| Formula | Case | Method | Remark | In 1s BE shift (initial state only) vs. mean In BE of the defect-free film [eV] | In 1s binding energy shift without final-state effects, relative to the same atom in the absence of the defect [eV] |
|---|---|---|---|---|---|
| amorphous indium-zinc oxide (2:1 In:Zn) | In atom (bonded to 5 O; to 6 O without the defect; 2.57 Å from the defect) at an O vacancy holding two H (charge +2; as one H on metal and a hydroxyl; the missing O was bonded to 3 In and 1 Zn; nearest metals In at 2.1 Å, In at 2.1 Å, In at 2.6 Å, Zn at 2.9 Å and In at 3.2 Å) | r²SCAN | not checked against measurements; a learned potential made the glass; without the cell's charged background, about 0.2 eV higher per unit of positive charge; with the core hole its sign may differ | 0.24 | 0.41 |
| amorphous indium-zinc oxide (1:1 In:Zn) | In atom (bonded to 6 O; to 5 O without the defect; 3.94 Å from the defect) at interstitial H (charge -1; as a hydroxyl; nearest metals In at 2.6 Å, In at 2.7 Å, In at 3.2 Å, In at 3.2 Å and In at 3.4 Å) | r²SCAN | not checked against measurements; a learned potential made the glass; it may ionize in a larger cell; metals trap two of the electrons, and in HSE06 such forms are almost never as stable as charge +1; without the cell's charged background, about 0.2 eV higher per unit of positive charge; with the core hole its sign may differ | -0.44 | -0.58 |